Calculated properties

When stillwellite-type PrGeBO5 (P31, #144) is calculated with r²SCAN, the Ge-site V_zz is -10.9 ×10²¹ V/m², the EFG asymmetry (Ge) is 0.86, the magnitude of C_Q(Ge) is 51.5 MHz, the position of the highest-frequency peak in the germanium NQR spectrum is 8.03 MHz, the B-site V_zz is 0.52 ×10²¹ V/m² and the EFG asymmetry (B) is 0.83.
When HfTa2AlC2 (P63/mmc) is calculated with r²SCAN, the Hf-site V_zz is 1.90 ×10²¹ V/m², the EFG asymmetry (Hf) is 0.00, the magnitude of C_Q(Hf) is 155 MHz, the position of the highest-frequency peak in the hafnium NQR spectrum is 33.3 MHz, the Ta-site V_zz is 9.87 ×10²¹ V/m² and the EFG asymmetry (Ta) is 0.00.
When Tl2CoCr2Se6 (C2/m, #12) is calculated with r²SCAN, the Cr-site V_zz is 1.20 ×10²¹ V/m², the EFG asymmetry (Cr) is 0.27, the magnitude of C_Q(Cr) is 4.37 MHz and the position of the highest-frequency peak in the chromium NQR spectrum is 2.21 MHz.
When Ba4GaO (Pmn21, #31) is calculated with r²SCAN, the Ga-site V_zz is -4.90 ×10²¹ V/m², the EFG asymmetry (Ga) is 0.44, the magnitude of C_Q(Ga) is 20.2 MHz, the position of the highest-frequency peak in the gallium NQR spectrum is 10.4 MHz, the O-site V_zz is 2.03 ×10²¹ V/m² and the EFG asymmetry (O) is 0.74.
When RhZn2Ge (P63/mmc, #194) is calculated with r²SCAN, the Ge-site V_zz is 19.5 ×10²¹ V/m², the EFG asymmetry (Ge) is 0.00, the magnitude of C_Q(Ge) is 92.6 MHz and the position of the highest-frequency peak in the germanium NQR spectrum is 15.4 MHz.
When RaPb2(CO3)2F2 (R-3m, #166) is calculated with r²SCAN+rVV10, the O-site V_zz is 10.8 ×10²¹ V/m², the EFG asymmetry (O) is 0.71, the magnitude of C_Q(O) is 6.69 MHz, the position of the highest-frequency peak in the oxygen NQR spectrum is 1.86 MHz, the F-site V_zz is 5.56 ×10²¹ V/m² and the EFG asymmetry (F) is 0.00.
When BaTe3O7 (P21/c, #14) is calculated with r²SCAN, the Ba-site V_zz is 6.85 ×10²¹ V/m², the EFG asymmetry (Ba) is 0.14, the magnitude of C_Q(Ba) is 39.1 MHz and the position of the highest-frequency peak in the barium NQR spectrum is 19.6 MHz.
We ran r²SCAN+U on KLiMnO2 (C2/m, #12) and found that its K-site V_zz is -1.52 ×10²¹ V/m², its EFG asymmetry (K) is 0.63, its magnitude of C_Q(K) is 2.22 MHz, its position of the highest-frequency peak in the potassium NQR spectrum is 1.18 MHz, its Li-site V_zz is 0.095 ×10²¹ V/m² and its EFG asymmetry (Li) is 0.82.
When Hf4BN3 (Pm-3m, #221) is calculated with r²SCAN, the B-site V_zz is 0.00 ×10²¹ V/m², the N-site V_zz is 0.79 ×10²¹ V/m², the EFG asymmetry (N) is 0.00, the magnitude of C_Q(N) is 0.391 MHz and the position of the highest-frequency peak in the nitrogen NQR spectrum is 0.293 MHz.
We ran r²SCAN on La4Ni3Ge (Pmm2, #25) and found that its Ge-site V_zz is -2.41 ×10²¹ V/m², its EFG asymmetry (Ge) is 0.89, its magnitude of C_Q(Ge) is 11.4 MHz and its position of the highest-frequency peak in the germanium NQR spectrum is 1.77 MHz.
When Mn5Co (C2/m, #12) is calculated with r²SCAN, the Co-site V_zz is -1.65 ×10²¹ V/m², the EFG asymmetry (Co) is 0.23, the magnitude of C_Q(Co) is 16.7 MHz and the position of the highest-frequency peak in the cobalt NQR spectrum is 3.56 MHz.
We ran r²SCAN+rVV10 on AlSnSe2 (I4/mcm) and found that its Se-site V_zz is 2.64 ×10²¹ V/m² and its EFG asymmetry (Se) is 0.66.